Crystal; Symmetry; Theory; Remark; Energy of mixing from GaS and InS in the P63/mmc structure [meV/atom]
In7GaS8; Cm; r2SCAN+D3(BJ); doubtful: it includes the strain energy of another functional's geometry; 11.10